Simulation summary

According to r²SCAN, CaLu2O4 (Fd-3m) has a net magnetic moment μ of 0.00 μB/atom.
According to r²SCAN, BaCaF₄ (R3̄m) has a net magnetic moment μ of 0.00 μB/atom.
At the PBE level, CsRh₂Pb₂ (I4/mmm) shows a net magnetic moment μ of 0.00 μB/atom.
According to r²SCAN, SrRhGa (P4/nmm) has a net magnetic moment μ of 0.00 μB/atom.
According to r²SCAN, TbAcNi2Si4 (Amm2) (remark: 4f moments left out) has a net magnetic moment μ of 0.00 μB/atom.
According to r2SCAN+rVV10, NaInSi₂O₆ (C2/c) has a net magnetic moment μ of 0.00 μB/atom.
At the r2SCAN+rVV10 level, alpha-AgGaO₂ (R3̄m) shows a net magnetic moment μ of 0.00 μB/atom.
At the PBEsol level, KTl3UO5 (P2/m) shows a net magnetic moment μ of 0.00 μB/atom.
According to r²SCAN, Tl₃ZnF₅ (P1) has a net magnetic moment μ of 0.00 μB/atom.
At the r²SCAN level, Re2C (P63/mmc) shows a net magnetic moment μ of 0.00 μB/atom.
At the PBE level, BaNi2Si2 (I4/mmm) shows a net magnetic moment μ of 0.00 μB/atom.
At the r²SCAN level, Re3Ga2 (P-3m1) shows a net magnetic moment μ of 0.00 μB/atom.